Compound; Symmetry; Case; Functional; Remark; Result
Br₆Fr₂Pd; Fm3̄m; copper incorporated on the palladium sublattice, 1 in every 4 substituted; HLE16; doubtful; net spin moment of the cell 2.996 μB
GaS; R3̄m; tungsten incorporated on the gallium sublattice, 1 in every 14 substituted; rVV10; -; "net spin moment of the cell 1 μB; largest spin moment on one atom 0.518 μB"
FeO₆Pd₂; -; cobalt incorporated on the palladium sublattice in a sheet, 1 in every 8 substituted; HISS; -; "net spin moment of the cell 9 μB; largest spin moment on one atom 3.069 μB"
S₄Se₂TaW₂; -; vanadium incorporated on the tantalum sublattice in a sheet, 1 in every 5 substituted; TM; doubtful; net spin moment of the cell 1.327 μB